Relaxed structures from a DFT study of these cases:
- an O vacancy with added 2 F near the interface of amorphous La2O3 on amorphous SiO2
- an O vacancy near the interface of amorphous La2O3 on amorphous SiO2

They can include metastable forms and reference structures, such as a clean host or a free molecule. Learned potentials proposed many of the starting structures, and made any amorphous part.

A periodic cell (F2La36O123Si35, charge -2), relaxed in r2SCAN:
196
Lattice="11 0 0 0 11 0 0 0 26.0342" pbc="T T T"
La 4.784 10.469 0.238
O 4.691 5.737 0.313
O 5.887 8.048 0.389
O 0.858 8.187 0.388
La 1.393 0.935 0.497
O 2.622 3.534 0.695
O 7.428 10.883 0.696
O 9.995 0.49 0.793
La 8.652 3.093 0.828
O 0.081 3.398 0.901
La 10.22 6.482 0.965
O 2.841 10.252 1.19
La 2.722 6.994 1.45
O 6.283 3.374 1.504
O 8.67 5.037 2.276
La 7.246 8.946 2.438
O 0.831 6.062 2.595
O 9.601 8.331 2.635
O 5.329 10.345 2.577
La 6.189 5.352 2.739
O 8.495 1.979 2.846
O 1.268 1.169 2.949
La 2.198 3.765 3.136
La 6.277 1.536 3.172
O 3.833 5.544 3.193
La 10.043 0.109 3.251
O 2.532 8.245 3.384
La 3.018 10.546 3.514
O 6.327 7.491 3.963
La 0.227 7.599 4.244
O 6.675 3.875 4.422
O 8.086 10.178 4.429
La 9.232 4.055 4.463
O 3.276 2.561 4.848
O 0.595 10.025 4.871
O 10.009 1.71 4.987
O 0.686 3.969 4.974
La 4.059 7.421 5.101
O 6.07 1.235 5.545
O 9.193 6.128 5.581
La 1.134 1.652 5.688
La 7.723 8.314 5.93
O 3.409 9.836 5.86
La 5.097 3.372 6.068
O 1.683 7.354 6.186
La 8.261 0.97 6.285
O 4.039 5.517 6.452
La 1.763 5.072 6.887
O 5.579 8.068 6.903
La 1.325 9.521 7.038
O 8.72 3.167 7.373
O 9.505 8.19 7.537
La 5.001 10.405 7.542
O 10.629 0.392 7.643
O 7.477 10.234 7.585
O 1.606 2.74 7.672
La 8.968 5.885 8.009
O 5.138 2.055 8.201
O 6.594 5.117 8.216
O 0.084 5.199 8.549
O 2.785 10.712 8.561
La 4.869 6.502 8.721
La 10.538 2.701 8.928
O 2.997 5.047 9.032
La 7.075 3.039 9.148
La 9.389 9.929 9.058
La 3.153 2.345 9.382
O 5.002 9.076 9.719
O 8.84 1.366 9.903
O 8.813 4.376 10.128
F 8.619 7.387 10.371
O 0.351 9.062 10.373
La 1.336 5.642 10.51
O 1.192 3.279 10.69
La 2.662 9.677 10.67
O 6.029 6.425 11.052
O 3.038 7.202 11.131
O 2.9 0.955 11.287
La 6.526 8.641 11.319
O 8.493 9.955 11.388
O 6.502 2.412 11.504
O 4.096 3.713 11.576
La 8.125 5.389 11.969
La 8.554 1.192 12.1
Si 5.408 3.202 12.383
La 10.277 8.759 12.438
F 5.307 10.745 12.431
La 2.037 2.48 12.646
O 10.677 6.244 12.619
La 4.277 6.106 12.674
O 10.958 1.424 12.894
O 1.589 9.569 13.018
O 6.037 4.47 13.145
O 8.842 3.399 13.207
O 1.913 4.977 13.154
O 8.215 7.61 13.305
O 4.74 2.114 13.489
O 5.694 7.845 13.712
Si 4.913 0.553 13.779
Si 0.569 5.6 13.807
O 9.616 10.575 14.026
Si 10.639 0.756 14.344
O 3.529 10.977 14.303
Si 2.115 10.138 14.4
Si 7.116 7.753 14.478
O 6.223 0.334 14.69
Si 9.457 3.475 14.676
O 10.744 4.492 14.686
O 0.991 6.786 14.896
O 1.061 0.234 15.03
O 9.972 2.009 15.213
O 3.571 6.375 15.401
O 2.486 8.903 15.397
O 7.363 9.067 15.429
O 7.311 6.52 15.552
O 8.285 4.043 15.681
Si 2.246 7.348 15.726
Si 6.77 10.45 15.948
O 5.622 4.685 16.172
Si 7.22 5.097 16.288
Si 4.24 5.402 16.573
O 7.867 0.301 16.774
O 3.086 4.316 16.926
O 5.476 10.227 16.9
O 2.103 7.294 17.347
O 0.962 2.902 17.705
O 7.572 5.155 17.897
O 4.489 6.374 17.852
Si 8.294 1.133 18.083
O 9.899 1.335 18.129
O 7.56 2.574 18.167
Si 2.361 3.566 18.164
Si 3.344 7.402 18.4
Si 5.181 9.883 18.446
O 3.926 8.887 18.507
O 3.389 2.412 18.628
Si 10.742 2.582 18.727
O 9.745 3.859 18.84
Si 8.118 3.952 18.841
O 6.522 9.199 19.083
O 4.787 0.24 19.236
O 7.868 0.381 19.44
O 1.93 4.582 19.36
Si 3.726 1.324 19.778
O 2.868 6.951 19.849
Si 7.574 9.943 20.084
O 2.374 0.557 20.229
O 0.345 2.228 20.193
O 9.005 9.208 20.315
O 7.635 4.065 20.379
Si 2.47 5.551 20.545
O 4.363 2.162 21.006
Si 1.052 1.043 21.056
O 3.791 4.809 21.088
O 10.982 10.848 21.142
O 0.345 8.267 21.255
Si 10.237 9.439 21.381
O 6.751 10.145 21.445
O 1.427 5.954 21.726
Si 4.369 3.531 21.878
Si 7.449 3.808 21.971
O 5.865 3.875 22.31
Si 1.318 7.495 22.315
O 2.876 8.005 22.34
O 7.981 2.339 22.448
O 1.574 1.594 22.472
O 8.162 4.989 22.793
O 9.543 9.458 22.824
Si 6.245 10.102 22.959
O 3.473 3.325 23.203
O 4.715 9.634 23.158
O 6.308 0.586 23.595
Si 3.842 8.324 23.592
Si 2.358 2.231 23.75
O 0.77 7.801 23.793
O 7.151 9.056 23.778
Si 7.531 1.656 23.879
O 4.833 7.143 24.041
O 8.958 7.151 23.985
Si 8.727 8.729 23.997
Si 8.31 5.674 24.263
O 8.742 0.799 24.547
O 1.232 3.065 24.587
O 3.197 1.312 24.761
O 0.898 10.356 24.8
O 7.019 2.761 24.889
O 2.964 8.674 24.909
O 6.873 5.924 24.974
Si 1.269 8.844 25.025
O 9.243 4.921 25.291
O 9.131 9.314 25.447
Si 5.578 6.77 25.478
La 4.819 3.277 25.83
O 1.226 5.586 25.82
Si 8.825 10.87 25.924
Si 1.241 4.009 25.981

A periodic cell (F2La36O123Si35), relaxed in r2SCAN:
196
Lattice="11 0 0 0 11 0 0 0 26.0342" pbc="T T T"
O 4.509 5.788 0.005
Si 1.336 3.89 0.09
La 4.865 10.459 0.058
O 5.698 8.105 0.267
O 0.883 8.195 0.33
La 1.296 0.849 0.476
O 7.363 10.845 0.553
O 9.923 0.446 0.822
La 8.682 2.99 0.816
O 2.703 3.341 0.85
O 0.084 3.272 0.911
La 10.291 6.441 0.967
O 2.978 10.402 1.083
La 2.765 7.071 1.396
O 6.031 3.275 1.563
O 8.746 4.971 2.231
O 5.35 10.579 2.436
La 7.216 9.016 2.458
O 0.861 6.126 2.639
O 9.506 8.341 2.655
La 6.409 5.344 2.796
O 1.231 0.87 2.905
O 8.531 2.01 2.881
O 4.066 5.779 2.923
La 10.016 0.021 3.293
La 2.703 3.88 3.323
O 2.628 8.296 3.406
La 6.285 1.563 3.465
La 3.108 10.593 3.474
O 6.361 7.516 3.995
O 3.895 2.159 4.181
La 9.568 3.907 4.305
La 0.185 7.583 4.314
O 7.873 10.283 4.379
O 6.845 4.01 4.525
O 0.978 3.656 4.848
O 10.116 1.645 5.032
La 3.978 7.227 4.995
O 0.348 9.892 5.012
O 3.586 4.977 5.589
La 1.265 1.504 5.679
O 9.995 5.758 5.67
O 6.254 1.399 5.799
O 3.16 10.38 5.921
La 7.448 8.494 6.03
La 5.287 3.501 6.237
O 1.796 7.395 6.204
La 8.434 0.972 6.45
La 1.478 5.075 6.792
O 5.293 8.093 6.882
La 1.342 9.531 7.111
O 8.72 3.123 7.473
O 9.116 8.006 7.545
O 1.525 2.701 7.627
O 7.379 10.24 7.641
La 4.912 10.543 7.617
O 10.575 0.254 7.733
La 8.871 5.687 7.896
O 6.328 4.982 8.027
O 5.039 2.01 8.288
O 10.958 5.128 8.634
O 2.769 10.781 8.691
O 2.917 5.285 8.789
La 10.521 2.669 9.033
La 4.796 6.638 8.956
La 9.331 9.774 9.124
La 7.004 2.96 9.244
La 3.058 2.286 9.406
O 4.998 9.101 9.771
O 8.786 1.344 9.935
O 8.628 4.397 10.109
O 0.36 8.982 10.354
La 1.323 5.713 10.463
F 8.655 7.435 10.516
O 1.188 3.351 10.695
La 2.647 9.692 10.752
O 6.031 6.474 11.049
O 3.131 7.163 11.055
O 2.815 0.98 11.339
La 6.521 8.691 11.426
O 8.495 9.958 11.416
O 4.097 3.724 11.511
O 6.468 2.353 11.56
La 8.123 5.421 12.008
La 8.538 1.181 12.167
Si 5.37 3.202 12.377
F 5.239 10.776 12.437
La 10.26 8.741 12.491
O 10.675 6.251 12.621
La 2.002 2.541 12.69
La 4.273 6.115 12.735
O 10.961 1.426 12.907
O 1.583 9.543 13.048
O 6.007 4.48 13.117
O 1.944 5.041 13.119
O 8.85 3.415 13.201
O 8.203 7.644 13.344
O 4.662 2.15 13.494
O 5.69 7.858 13.738
Si 4.876 0.59 13.796
Si 0.588 5.615 13.799
O 9.603 10.585 14.025
O 3.51 10.986 14.333
Si 10.636 0.756 14.361
Si 2.108 10.129 14.432
Si 7.108 7.787 14.526
O 10.808 4.45 14.641
O 6.218 0.384 14.663
Si 9.477 3.487 14.671
O 0.993 6.787 14.902
O 1.042 0.216 15.051
O 9.96 2.013 15.214
O 3.574 6.355 15.402
O 2.495 8.89 15.415
O 7.343 9.121 15.439
O 7.311 6.561 15.59
O 8.33 4.105 15.669
Si 2.252 7.335 15.743
Si 6.764 10.517 15.945
O 5.657 4.689 16.17
Si 7.248 5.126 16.311
Si 4.263 5.385 16.576
O 7.875 0.365 16.752
O 3.118 4.287 16.922
O 5.466 10.309 16.891
O 2.117 7.27 17.359
O 0.98 2.891 17.74
O 4.514 6.365 17.845
O 7.616 5.187 17.911
Si 8.305 1.172 18.08
O 9.912 1.35 18.168
O 7.586 2.619 18.168
Si 2.389 3.551 18.168
Si 3.375 7.399 18.391
Si 5.19 9.899 18.424
O 3.947 8.889 18.465
O 3.415 2.401 18.649
Si 10.767 2.585 18.777
O 9.775 3.869 18.899
Si 8.151 3.982 18.859
O 6.543 9.205 19.028
O 4.803 0.224 19.267
O 7.842 0.412 19.421
O 1.97 4.585 19.352
Si 3.749 1.315 19.798
O 2.927 6.953 19.852
Si 7.588 9.953 20.028
O 0.378 2.23 20.246
O 2.401 0.554 20.268
O 9.033 9.248 20.252
O 7.633 4.102 20.391
Si 2.514 5.551 20.529
O 4.394 2.153 21.029
Si 1.089 1.04 21.102
O 3.823 4.804 21.098
O 0.327 8.253 21.202
O 0.012 10.85 21.194
Si 10.242 9.444 21.34
O 6.775 10.114 21.407
O 1.475 5.963 21.711
Si 4.394 3.527 21.881
Si 7.458 3.841 21.976
Si 1.324 7.509 22.246
O 2.848 8.117 22.25
O 5.88 3.879 22.356
O 1.639 1.559 22.534
O 8.012 2.385 22.466
O 8.15 5.015 22.824
O 9.528 9.41 22.778
Si 6.276 10.109 22.911
O 4.724 9.712 23.141
O 3.512 3.327 23.227
Si 3.846 8.379 23.477
O 6.363 0.584 23.565
O 0.797 7.766 23.748
Si 2.449 2.192 23.793
O 4.886 7.201 23.827
O 7.147 9.053 23.766
Si 7.553 1.676 23.869
O 8.955 7.137 24.049
Si 8.727 8.712 23.969
Si 8.29 5.67 24.3
O 8.787 0.857 24.548
O 1.349 2.993 24.695
O 0.929 10.339 24.733
O 3.351 1.316 24.81
O 3.003 8.658 24.846
O 6.988 2.731 24.921
Si 1.294 8.822 24.949
O 6.831 5.933 25.005
O 9.192 4.898 25.344
Si 5.501 6.832 25.314
O 9.158 9.321 25.4
La 4.85 3.51 25.715
Si 8.804 10.853 25.873
O 1.339 5.47 25.971

A periodic cell (F2La36O123Si35), relaxed in r2SCAN:
196
Lattice="11 0 0 0 11 0 0 0 26.0342" pbc="T T T"
Si 1.354 3.896 0.044
O 4.561 5.755 0.007
La 4.864 10.437 0.091
O 5.703 8.085 0.269
O 0.918 8.191 0.348
La 1.305 0.877 0.484
O 7.381 10.834 0.577
O 9.943 0.437 0.816
La 8.701 2.989 0.767
O 2.712 3.346 0.818
O 0.1 3.306 0.879
La 10.306 6.419 0.882
O 2.969 10.451 1.106
La 2.8 7.016 1.373
O 6.092 3.252 1.506
O 8.763 4.958 2.179
O 5.344 10.542 2.437
O 9.481 8.22 2.528
La 7.226 8.961 2.464
O 0.909 6.08 2.561
La 6.426 5.323 2.73
O 8.569 2.038 2.838
O 1.266 0.97 2.939
O 4.071 5.69 2.917
La 10.005 0.053 3.294
La 2.647 3.798 3.314
La 6.309 1.534 3.386
O 2.746 8.278 3.368
La 3.082 10.604 3.496
O 6.367 7.466 4.007
O 4.036 2.204 4.071
La 0.154 7.533 4.167
La 9.52 3.886 4.269
O 7.912 10.207 4.357
O 6.916 4.062 4.503
O 0.368 9.821 4.809
O 0.916 3.648 4.878
La 4.012 7.115 4.936
O 10.024 1.619 5.057
O 3.538 4.89 5.596
O 9.95 5.823 5.628
O 6.311 1.437 5.702
La 1.17 1.472 5.78
O 1.791 7.304 6.018
O 2.969 10.693 6.009
La 5.314 3.482 6.148
La 7.447 8.51 6.069
La 8.381 1.04 6.551
La 1.413 5.097 6.742
O 5.253 8.158 6.869
La 1.265 9.358 6.977
O 8.717 3.215 7.489
O 10.651 0.229 7.64
O 7.328 10.233 7.588
O 1.498 2.76 7.711
La 4.841 10.506 7.713
La 8.832 5.644 7.792
O 9.03 7.998 7.773
O 6.247 5.042 8.058
O 5.016 2.021 8.236
O 10.924 5.229 8.613
O 2.78 9.625 8.61
O 2.911 5.395 8.856
La 4.811 6.826 8.986
La 10.554 2.688 9.108
La 9.373 9.913 9.144
La 3.187 2.937 9.339
La 6.95 3.024 9.288
O 8.53 1.317 9.652
O 5.192 9.22 9.834
O 8.643 4.43 10.207
La 1.18 6.022 10.439
O 0.274 8.55 10.592
F 10.837 0.618 10.693
O 1.169 3.597 10.677
La 2.522 9.759 10.79
O 2.849 1.156 10.902
O 6.204 6.628 11.083
O 3.208 7.292 11.146
O 8.536 9.823 11.398
O 4.294 3.809 11.48
La 6.409 8.858 11.61
O 6.607 2.344 11.663
La 8.851 1.213 11.994
La 8.129 5.346 12.153
Si 5.484 3.204 12.423
La 2.058 2.565 12.499
F 4.876 10.718 12.607
La 4.284 6.119 12.746
O 10.652 6.24 12.656
La 10.284 8.778 12.675
O 1.534 9.764 13.135
O 6.076 4.488 13.196
O 1.961 5.055 13.162
O 0.166 1.62 13.267
O 8.918 3.34 13.259
O 8.19 7.61 13.37
O 4.634 2.194 13.471
Si 0.594 5.616 13.826
O 5.663 7.818 13.84
Si 4.731 0.659 13.927
O 9.538 10.799 13.967
O 3.304 0.268 14.531
Si 10.608 0.846 14.568
Si 7.106 7.782 14.569
Si 2.016 10.227 14.584
O 6.083 0.393 14.736
O 10.786 4.511 14.72
Si 9.489 3.501 14.751
O 0.995 6.86 14.87
O 0.834 0.056 15.353
O 9.91 2.073 15.438
O 3.558 6.366 15.41
O 2.562 8.919 15.389
O 7.377 9.179 15.37
O 8.29 4.17 15.648
O 7.323 6.627 15.695
Si 2.26 7.374 15.732
Si 6.729 10.511 15.959
O 5.643 4.733 16.193
Si 7.232 5.162 16.352
Si 4.239 5.41 16.596
O 7.84 0.36 16.758
O 3.099 4.308 16.943
O 5.463 10.202 16.913
O 2.095 7.321 17.347
O 0.98 2.863 17.747
O 7.613 5.183 17.945
O 4.478 6.394 17.862
Si 8.297 1.157 18.084
O 9.905 1.313 18.197
O 7.59 2.609 18.154
Si 2.382 3.537 18.176
Si 3.33 7.414 18.412
O 3.914 8.895 18.545
Si 5.186 9.866 18.464
O 3.429 2.393 18.625
Si 10.766 2.556 18.783
O 9.777 3.844 18.899
Si 8.154 3.961 18.865
O 6.534 9.169 19.073
O 4.829 0.23 19.257
O 7.822 0.393 19.416
O 1.956 4.542 19.384
Si 3.764 1.314 19.781
O 2.847 6.936 19.849
Si 7.592 9.938 20.042
O 2.419 0.546 20.244
O 0.38 2.206 20.251
O 9.04 9.236 20.25
O 7.626 4.065 20.388
Si 2.491 5.53 20.547
O 4.4 2.162 21.008
Si 1.107 1.014 21.09
O 3.828 4.816 21.098
O 0.315 8.215 21.223
O 0.043 10.814 21.176
Si 10.249 9.425 21.34
O 6.799 10.122 21.427
O 1.468 5.934 21.747
Si 4.396 3.529 21.871
Si 7.457 3.816 21.972
Si 1.319 7.486 22.271
O 2.845 8.092 22.261
O 5.881 3.869 22.358
O 1.661 1.52 22.522
O 8.011 2.357 22.454
O 8.157 5.006 22.79
O 9.529 9.427 22.775
Si 6.281 10.094 22.923
O 4.729 9.691 23.124
O 3.51 3.316 23.21
Si 3.85 8.365 23.48
O 6.361 0.566 23.585
Si 2.462 2.167 23.78
O 4.885 7.183 23.83
O 0.802 7.772 23.772
O 7.152 9.033 23.772
Si 7.558 1.657 23.863
O 8.983 7.132 24.01
Si 8.738 8.709 23.962
Si 8.31 5.668 24.259
O 8.788 0.842 24.554
O 1.352 2.965 24.671
O 3.37 1.308 24.801
O 0.945 10.344 24.752
O 7.003 2.736 24.891
O 3.021 8.663 24.854
O 6.866 5.946 24.98
Si 1.312 8.829 24.969
O 9.219 4.881 25.283
Si 5.525 6.816 25.307
O 9.168 9.309 25.396
La 4.861 3.475 25.691
O 1.375 5.47 25.881
Si 8.815 10.838 25.881

A periodic cell (F2La36O123Si35), relaxed in r2SCAN:
196
Lattice="11 0 0 0 11 0 0 0 26.0342" pbc="T T T"
La 4.89 10.452 0.042
Si 1.32 3.886 0.078
O 5.674 8.1 0.263
O 0.886 8.206 0.305
La 1.301 0.836 0.46
O 7.374 10.814 0.563
O 9.932 0.435 0.822
La 8.686 2.987 0.802
O 2.694 3.345 0.832
O 0.08 3.259 0.912
La 10.284 6.468 0.938
O 2.993 10.388 1.054
La 2.764 7.09 1.365
O 5.978 3.301 1.577
O 8.744 4.971 2.198
O 5.354 10.591 2.426
La 7.214 9.023 2.508
O 0.855 6.124 2.607
O 9.509 8.342 2.623
La 6.419 5.367 2.807
O 1.209 0.812 2.879
O 8.508 2.012 2.874
O 4.083 5.83 2.89
La 10.005 0.013 3.285
La 2.732 3.932 3.287
La 6.245 1.611 3.438
O 2.599 8.297 3.394
La 3.129 10.581 3.44
O 6.354 7.519 4.039
O 3.783 2.119 4.16
La 9.618 3.923 4.22
La 0.191 7.582 4.285
O 7.884 10.249 4.41
O 6.822 4.019 4.523
O 0.99 3.701 4.786
O 10.143 1.676 5.013
La 3.966 7.248 4.991
O 0.283 9.879 5.036
O 3.597 4.987 5.532
La 1.333 1.52 5.559
O 9.906 5.815 5.591
O 6.216 1.426 5.744
O 3.144 10.355 5.891
La 7.424 8.442 6.109
O 1.778 7.389 6.222
La 5.28 3.516 6.271
La 8.393 0.967 6.369
La 1.512 5.042 6.777
O 5.269 8.086 6.89
La 1.336 9.556 7.099
O 1.551 2.634 7.545
O 8.67 3.036 7.562
O 7.368 10.268 7.591
La 4.883 10.534 7.64
O 10.496 0.26 7.788
La 8.816 5.564 7.815
O 8.854 7.884 7.875
O 6.291 4.938 7.995
O 5.092 1.986 8.319
O 10.929 4.998 8.552
O 2.95 5.071 8.714
O 2.73 10.764 8.66
La 10.56 2.526 8.956
La 4.754 6.622 8.973
La 9.25 9.84 9.175
La 7 2.985 9.322
La 3.08 2.346 9.377
O 4.969 9.146 9.737
O 8.782 1.367 10.071
O 8.484 4.652 10.134
La 1.246 5.628 10.403
O 0.196 8.946 10.42
O 1.154 3.292 10.653
O 3.03 7.037 10.766
La 2.597 9.67 10.756
O 6.054 6.605 11.04
O 2.832 0.995 11.303
O 8.416 9.836 11.433
O 4.066 3.76 11.482
La 6.267 8.817 11.583
O 6.524 2.58 11.668
La 7.979 5.372 12.149
La 8.479 1.158 12.262
F 5.45 0.12 12.42
Si 5.311 3.334 12.423
F 4.045 8.835 12.522
O 10.643 6.264 12.562
La 10.27 8.782 12.591
La 1.998 2.528 12.655
La 4.154 6.305 12.713
O 10.915 1.486 12.928
O 1.478 9.676 13.036
O 1.905 5.061 13.079
O 5.855 4.644 13.177
O 8.787 3.396 13.287
O 8.266 7.603 13.365
O 4.64 2.286 13.562
Si 4.898 0.723 13.822
Si 0.554 5.652 13.754
O 5.785 7.61 13.912
O 9.603 10.652 14.083
O 3.526 0.06 14.26
Si 10.657 0.817 14.395
Si 2.127 10.2 14.39
O 10.767 4.525 14.638
Si 7.217 7.738 14.599
O 6.201 0.471 14.736
Si 9.475 3.514 14.729
O 0.978 6.863 14.821
O 1.085 0.297 15.052
O 10.01 2.065 15.278
O 2.508 8.939 15.346
O 3.524 6.378 15.38
O 7.377 9.176 15.369
O 7.557 6.625 15.747
Si 2.23 7.393 15.698
O 8.341 4.108 15.751
Si 6.776 10.531 15.952
O 5.705 4.826 16.172
Si 7.305 5.178 16.393
Si 4.271 5.452 16.552
O 7.891 0.362 16.769
O 3.17 4.312 16.923
O 5.489 10.267 16.898
O 2.081 7.353 17.316
O 0.989 2.928 17.721
O 4.485 6.451 17.811
O 7.618 5.186 18
Si 8.331 1.167 18.091
Si 2.415 3.56 18.145
O 9.937 1.354 18.167
O 7.603 2.608 18.195
Si 3.33 7.458 18.365
Si 5.193 9.904 18.439
O 3.911 8.942 18.492
O 3.414 2.38 18.608
Si 10.792 2.593 18.771
O 9.787 3.861 18.935
Si 8.163 3.962 18.906
O 6.534 9.196 19.056
O 4.84 0.251 19.265
O 7.877 0.395 19.427
O 2.009 4.571 19.353
Si 3.761 1.325 19.782
O 2.876 6.973 19.812
Si 7.598 9.943 20.034
O 0.418 2.222 20.228
O 2.431 0.542 20.267
O 9.036 9.223 20.252
O 7.628 4.066 20.428
Si 2.53 5.565 20.512
O 4.384 2.197 21.001
Si 1.108 1.025 21.088
O 3.861 4.861 21.092
O 0.336 8.244 21.187
O 0.024 10.839 21.17
Si 10.252 9.434 21.329
O 6.801 10.134 21.419
O 1.485 5.953 21.698
Si 4.384 3.557 21.873
Si 7.444 3.824 22.008
Si 1.333 7.499 22.229
O 2.859 8.105 22.23
O 5.866 3.865 22.395
O 1.637 1.542 22.527
O 8.002 2.371 22.497
O 8.137 5.008 22.838
O 9.543 9.404 22.771
Si 6.285 10.102 22.914
O 4.731 9.705 23.122
O 3.47 3.356 23.196
Si 3.856 8.37 23.456
O 6.355 0.568 23.594
O 0.804 7.762 23.729
Si 2.438 2.199 23.778
O 4.906 7.2 23.805
O 7.158 9.047 23.767
Si 7.546 1.658 23.894
O 8.961 7.129 24.047
Si 8.74 8.707 23.962
Si 8.287 5.669 24.307
O 8.787 0.843 24.561
O 1.329 2.982 24.686
O 0.945 10.342 24.704
O 3.36 1.341 24.791
O 3.01 8.648 24.823
O 6.981 2.71 24.95
Si 1.304 8.823 24.922
O 6.834 5.936 25.023
O 9.194 4.89 25.34
Si 5.493 6.83 25.303
O 9.178 9.31 25.393
La 4.833 3.514 25.698
Si 8.813 10.833 25.88
O 1.319 5.465 25.953
O 4.48 5.789 25.998

A periodic cell (F2La36O123Si35), relaxed in r2SCAN:
196
Lattice="11 0 0 0 11 0 0 0 26.0342" pbc="T T T"
Si 1.357 3.89 0.057
La 4.894 10.454 0.054
O 5.715 8.099 0.252
O 0.929 8.206 0.334
La 1.332 0.86 0.479
O 7.401 10.841 0.554
O 9.964 0.437 0.803
La 8.717 2.984 0.76
O 2.729 3.347 0.814
O 0.116 3.292 0.91
La 10.321 6.444 0.879
O 3.011 10.433 1.094
La 2.806 7.05 1.372
O 6.075 3.277 1.522
O 8.787 4.976 2.159
La 7.248 8.995 2.443
O 5.38 10.57 2.421
O 9.513 8.293 2.55
O 0.91 6.108 2.557
O 8.588 2.041 2.84
La 6.465 5.345 2.75
O 1.283 0.885 2.926
O 4.105 5.742 2.906
La 10.043 0.027 3.278
La 2.735 3.84 3.297
La 6.327 1.567 3.395
O 2.725 8.299 3.385
La 3.159 10.61 3.475
O 6.402 7.491 3.984
O 3.978 2.126 4.068
La 9.633 3.911 4.19
La 0.196 7.566 4.2
O 7.918 10.261 4.344
O 6.931 4.079 4.518
O 0.992 3.682 4.814
La 4.024 7.138 4.947
O 0.285 9.822 4.93
O 10.136 1.653 5.022
O 3.582 4.905 5.578
O 9.977 5.791 5.61
La 1.294 1.496 5.691
O 6.339 1.47 5.706
La 7.481 8.486 6.031
O 1.796 7.337 6.055
O 2.97 10.682 6.057
La 5.355 3.503 6.206
La 8.451 0.989 6.418
La 1.429 5.104 6.734
O 5.321 8.153 6.784
La 1.293 9.391 7.083
O 1.552 2.745 7.643
O 8.722 3.058 7.598
O 7.399 10.271 7.551
La 4.898 10.454 7.718
O 10.602 0.201 7.836
La 8.794 5.578 7.793
O 8.928 7.91 7.816
O 6.246 4.923 8.048
O 5.053 1.97 8.3
O 10.905 5.155 8.578
O 2.948 9.384 8.637
O 2.879 5.361 8.832
La 4.799 6.876 9.023
La 10.606 2.635 9.083
La 9.213 9.818 9.19
La 3.196 2.94 9.314
La 7.013 2.944 9.301
O 5.521 9.082 9.656
O 8.845 1.347 10.065
O 8.498 4.577 10.133
La 1.16 5.968 10.416
O 0.164 8.73 10.569
O 2.492 1.15 10.737
O 1.131 3.622 10.679
La 2.5 9.712 10.851
O 6.064 6.599 11.147
O 3.151 7.257 11.096
O 4.146 3.74 11.514
O 8.46 9.83 11.48
O 6.46 2.308 11.637
La 6.285 8.88 11.716
La 8.019 5.381 12.129
La 8.513 1.147 12.269
F 4.405 10.113 12.264
Si 5.364 3.172 12.437
La 1.984 2.513 12.48
O 10.636 6.256 12.623
La 10.224 8.76 12.709
La 4.225 6.105 12.762
O 0.01 1.452 13.059
O 1.468 9.72 13.143
O 6.001 4.459 13.161
O 1.908 5.017 13.156
O 8.831 3.379 13.252
O 8.151 7.58 13.367
O 4.55 2.212 13.523
Si 0.556 5.62 13.805
O 5.644 7.661 13.941
O 9.488 10.703 14.083
O 3.3 0.226 14.491
Si 10.591 0.797 14.496
Si 7.105 7.718 14.606
Si 2.024 10.213 14.556
O 6.077 0.333 14.652
Si 4.631 1.09 14.676
Si 9.445 3.512 14.729
O 10.727 4.53 14.695
O 0.959 6.854 14.861
O 0.86 0.116 15.286
O 9.935 2.07 15.326
O 3.505 6.347 15.408
O 2.521 8.91 15.398
O 7.37 9.14 15.363
O 8.261 4.096 15.695
O 7.43 6.595 15.736
Si 2.22 7.365 15.735
Si 6.731 10.488 15.915
F 4.538 1.83 16.069
O 5.638 4.769 16.177
Si 7.234 5.138 16.38
Si 4.226 5.42 16.592
O 7.826 0.362 16.72
O 5.465 10.188 16.884
O 3.101 4.318 16.971
O 2.069 7.316 17.353
O 0.969 2.877 17.735
O 4.476 6.426 17.839
O 7.59 5.155 17.974
Si 8.291 1.141 18.053
O 9.899 1.316 18.142
O 7.571 2.584 18.171
Si 2.366 3.55 18.189
Si 3.318 7.427 18.401
Si 5.175 9.872 18.438
O 3.891 8.915 18.527
O 3.394 2.419 18.692
Si 10.758 2.543 18.765
O 9.758 3.818 18.921
Si 8.136 3.932 18.884
O 6.513 9.163 19.063
O 4.829 0.242 19.226
O 7.848 0.358 19.385
O 1.914 4.566 19.38
Si 3.766 1.308 19.796
O 2.869 6.936 19.847
Si 7.59 9.916 20.023
O 0.383 2.172 20.224
O 9.032 9.203 20.245
O 2.435 0.519 20.271
O 7.6 4.051 20.403
Si 2.497 5.529 20.537
O 4.421 2.129 21.037
Si 1.107 0.996 21.085
O 3.829 4.784 21.064
O 0.321 8.2 21.209
O 0.04 10.796 21.165
Si 10.249 9.405 21.325
O 6.807 10.127 21.412
O 1.493 5.933 21.753
Si 4.39 3.514 21.871
Si 7.44 3.814 21.986
O 2.854 8.104 22.249
Si 1.332 7.487 22.26
O 5.866 3.867 22.387
O 1.638 1.524 22.521
O 8.005 2.359 22.463
O 8.146 5.004 22.801
O 9.54 9.408 22.766
Si 6.294 10.09 22.909
O 4.741 9.695 23.117
O 3.484 3.326 23.203
Si 3.863 8.368 23.465
O 6.376 0.554 23.59
Si 2.448 2.169 23.775
O 4.903 7.189 23.813
O 0.812 7.774 23.761
O 7.162 9.025 23.758
Si 7.566 1.65 23.868
O 8.986 7.124 24.027
Si 8.746 8.7 23.955
Si 8.309 5.66 24.27
O 8.811 0.845 24.541
O 1.343 2.956 24.685
O 0.963 10.35 24.737
O 3.371 1.311 24.788
O 3.033 8.661 24.841
O 7.007 2.717 24.909
O 6.864 5.935 24.995
Si 1.327 8.833 24.95
O 9.225 4.874 25.29
Si 5.527 6.826 25.298
O 9.182 9.307 25.385
La 4.87 3.502 25.681
O 1.369 5.465 25.896
Si 8.838 10.839 25.865
O 4.541 5.778 26.023
